DFT (PBE) gives NbGeCSi (P3m1) a calculated bandgap of 0.00 eV.